Compound; Symmetry; Theory; Remark; Formation energy [eV/atom]
CsC; Pnma; vdW-DF2; doubtful: it includes the strain energy of another functional's geometry; -0.12